Computed values

band alignment (HSE06, as a correction to r2SCAN+rVV10) gives a (20-1) slab of InTe (indium monotelluride) (C2/m) (against: TiO2) a CBO with respect to rutile TiO2 (HSE06, lowest-energy surface) of 1.06 eV, a hole barrier height from rutile TiO2 (HSE06) of -3.17 eV and a HSE06 barrier height min(Φe, Φh) from TiO2 (rutile) of -3.17 eV.